First-principles data

CaAu10Ag2 (P-1) / optB88-vdW (remark: doubtful) / DOS near EF (about ±0.4 eV): 0.255 states/eV per atom
Pd9Te16N2 (R3m), far pair / HISS (remark: doubtful: it includes the strain energy of another functional's geometry) / pair interaction energy (negative = attractive): -0.098 eV
Sr2VN3 (C2/c), (001) surface, 12.2 Å film / r²SCAN+rVV10 / specific surface energy: 1.2 J/m²
(0 1 0)-oriented La2GaAl5 surface (Amm2), 16.5 Å thick film / HSEsol+SOC (remark: doubtful: it includes the strain energy of another functional's geometry) / specific surface energy: 1.3 J/m²
(1 1 0)-oriented CrFeSi surface (F-43m), 9.4 Å thick film / MS2 (remark: doubtful: it includes the strain energy of another functional's geometry) / specific surface energy: 3.1 J/m²
Nb6C3N (R3), substitutional P impurity at the C site (P_C) (site 1 of 3), 1 out of 12 / HSE06 / substitution energy E_sub: 1.1 eV
BaMn3As3 (P6_3/m) / HSE06 (remark: doubtful: it includes the strain energy of another functional's geometry) / ΔHf: 0.0 eV/atom
(0 0 1)-oriented PtNi2 surface (I4_1/amd), 5.5 Å thick film / r2SCAN / specific surface energy: 2.1 J/m²
(10-10)-oriented Ti2Co3Ge surface (P6_3/mmc), 4.2 Å thick film / HISS / vacuum work function: 4.3 eV
CuCN2 (Cmcm), sheet, 1 layer / LDA (remark: doubtful: it includes the strain energy of another functional's geometry) / ΔHf: 0.3 eV/atom
LaPdAgSn2 (P4/nmm) / HSE06 / DOS near EF (about ±0.4 eV): 0.343 states/eV per atom
SnGe2SiS8 (P-4) / AM05 (remark: doubtful: it includes the strain energy of another functional's geometry) / ΔHf: -0.4 eV/atom
Al2Se5 (C2/m), neutral native Al interstitial (Al_i), periodic cell with 35 atoms / rVV10 / theoretical max. energy gap near EF: 1.093 eV / theoretical E_gap (HOMO-LUMO): 0.000 eV
HfMoN2 (P-6m2) / r2SCAN / DOS near EF (about ±0.4 eV): 0.405 states/eV per atom
BaMg7Al5 (Cm), neutral Mg vacancy (V_Mg) (next to 6 Al, 1 Ba and 7 Mg), periodic cell with 26 atoms / r2SCAN / DOS near EF (about ±0.4 eV): 0.401 states/eV per atom
(0 1 0)-oriented Hg3S2Se surface (Cmc2_1), 7.3 Å thick film / HSE06 / theoretical band gap: 1.5 eV
Cs2NiCl5 (I4mm) / r²SCAN+rVV10 / magnetic moment: 0.1 μB per atom
TaGaOCl4 (C2) / TM / directionally averaged hole effective mass (harmonic mean): 0.797 m_0
(11-20)-oriented Pt3Pd2Zn4 surface (P-3m1), 6.4 Å thick film / OFR2 (remark: doubtful: it includes the strain energy of another functional's geometry) / specific surface energy: 1.5 J/m²
(0 0 1)-oriented FePt2Ni6 surface (C2/m), 14.4 Å thick film / PBEsol / magnetic moment: 0.8 μB per atom
Au3Ag4Sn2 (C2/m) / PBEsol / Debye temperature from elastic constants: 176.2 K
Ta4Co7IrAl4 (Amm2), middle pair / PBEsol / DOS near EF (about ±0.4 eV): 0.626 states/eV per atom / degree of spin polarisation around EF: -13.78 % / net magnetic moment of the simulation cell (spin only): 14.13 μ_B / maximum local spin moment: 1.096 μ_B / pair interaction energy (negative = attractive): -0.021 eV
NaCaLuH6 (P-6), neutral H vacancy (V_H) (10-fold site), 27-atom supercell, referenced to the pure elements / r²SCAN+rVV10 / formation energy: 1.4 eV
SiGeO4 (Cmmm) / HSE06@PBE / theoretical band gap: 5.0 eV
MoRh2Co (Pmm2) / PET-OMat-S (machine-learned potential) / volume: 13 A^3/atom
ScCo2ZnGe2 (P-3m1) / PBEsol (remark: without LO-TO splitting) / maximum zone-center phonon frequency (no LO-TO splitting): 280 cm⁻¹
Ti2WMoTe8 (P-6m2), neutral antisite Te on the W sublattice (Te_W), 48-atom supercell, referenced to the pure elements / r²SCAN+rVV10 / formation energy: 2.6 eV
Cs2K2Mg4SbAs3 (I4mm) / PET-MAD-S 1.6 (machine-learned potential) / volume: 31 A^3/atom
CoAu3Al6 (P3m1), Cu substituting for Au (next to 7 Al), 1 in 12 / optB88-vdW / DOS near EF (about ±0.4 eV): 0.239 states/eV per atom
Hf2Fe2IrRhAlIn (I2_12_12_1) / r2SCAN / DOS near EF (about ±0.4 eV): 0.228 states/eV per atom / E_mix (ref. Hf2Fe2IrRhAl2 and Hf2Fe2IrRhIn2, both P-4m2): 4.237 meV/atom
Mg2CdZnSe4 (Cm), neutral Se vacancy (V_Se) (next to 1 Cd, 2 Mg and 1 Zn), 32-atom supercell, referenced to the pure elements / PBEsol / formation energy: 3.3 eV
TaW3S7Te (P1), neutral S vacancy (V_S) (site 5 of 7), 24-atom supercell, referenced to the pure elements / LDA (remark: doubtful: it includes the strain energy of another functional's geometry) / formation energy: 3.7 eV